Crystal, Space group, System, Functional, Remark, Result
In3Ga5N8, Pm, "neutral V_Ga center (site 4 of 5), 32-atom supercell", r²SCAN, -, "avg. 1NN radial relaxation around the defect (+ outward, − inward) 0.237 Å; greatest distance moved by any host atom 0.334 Å"
CdZn5S5Se, Cm, "neutral V_S center (site 1 of 5), 36-atom supercell", r²SCAN, -, "avg. 1NN radial relaxation around the defect (+ outward, − inward) -0.221 Å; greatest distance moved by any host atom 0.966 Å"
MgCdZn3O5, Cm, "neutral V_O center (site 4 of 5), 30-atom supercell", r²SCAN, -, "avg. 1NN radial relaxation around the defect (+ outward, − inward) -0.188 Å; greatest distance moved by any host atom 0.419 Å"
Zr2MoRh, P4/mmm, "neutral V_Rh center, 32-atom supercell", r²SCAN, -, "avg. 1NN radial relaxation around the defect (+ outward, − inward) -0.022 Å; greatest distance moved by any host atom 0.022 Å"
HfTiW14, Cmmm, "neutral Hf_W center (site 1 of 6), 32-atom supercell", r²SCAN, -, "avg. 1NN radial relaxation around the defect (+ outward, − inward) 0.037 Å; greatest distance moved by any host atom 0.037 Å"
Zn6S5Te, R3, "neutral V_Zn center (site 2 of 4), 24-atom supercell", r²SCAN, -, "avg. 1NN radial relaxation around the defect (+ outward, − inward) -0.101 Å; greatest distance moved by any host atom 0.381 Å"
Fe3Ir, P4/mmm, "neutral Ir_Fe center (next to 4 Fe and 4 Ir), 32-atom supercell", GGA-PBEsol, -, "avg. 1NN radial relaxation around the defect (+ outward, − inward) 0.060 Å; greatest distance moved by any host atom 0.083 Å"
Sc2Rh5CuB2, P4/mbm, "neutral Cu_Rh center (4-fold site), 40-atom supercell", r²SCAN, -, "avg. 1NN radial relaxation around the defect (+ outward, − inward) -0.011 Å; greatest distance moved by any host atom 0.081 Å"
CaAg2, Imma, "neutral V_Ca center, 24-atom supercell", r²SCAN, -, "avg. 1NN radial relaxation around the defect (+ outward, − inward) -0.018 Å; greatest distance moved by any host atom 0.102 Å"
Ga3Al4P2As5, R3m, "neutral As_Ga center (site 3 of 3), 56-atom supercell", r²SCAN, -, "avg. 1NN radial relaxation around the defect (+ outward, − inward) 0.140 Å; greatest distance moved by any host atom 0.196 Å"
Ga5AlN6, C222, "neutral V_Ga center (site 1 of 3), 24-atom supercell", r²SCAN, "doubtful: the cell, or its vacuum, may be too small for this result", "avg. 1NN radial relaxation around the defect (+ outward, − inward) 0.472 Å; greatest distance moved by any host atom 0.812 Å"
Cs2MoBr6, Fm-3m, "neutral V_Cs center, 36-atom supercell", r²SCAN, -, "avg. 1NN radial relaxation around the defect (+ outward, − inward) 0.002 Å; greatest distance moved by any host atom 0.058 Å"
Nb13Rh3, Amm2, "neutral Rh_Nb center (site 1 of 7), 32-atom supercell", r²SCAN, -, "avg. 1NN radial relaxation around the defect (+ outward, − inward) -0.010 Å; greatest distance moved by any host atom 0.056 Å"
Ti10PdSb5, C2, "neutral Pd_Ti center (6-fold site), 32-atom supercell", r²SCAN, -, "avg. 1NN radial relaxation around the defect (+ outward, − inward) 0.009 Å; greatest distance moved by any host atom 0.059 Å"
Mn2Cr3FeO8, R-3m, "neutral O vacancy (next to 3 Cr and 1 Mn), 28-atom cell", r²SCAN, -, "avg. 1NN radial relaxation around the defect (+ outward, − inward) -0.067 Å; greatest distance moved by any host atom 0.202 Å"
Si3Ge2Sn, P1, "neutral V_Ge center (next to 2 Ge and 2 Si), 48-atom supercell", r²SCAN, doubtful: a label or description may not fit the structure that was computed, "avg. 1NN radial relaxation around the defect (+ outward, − inward) -0.573 Å"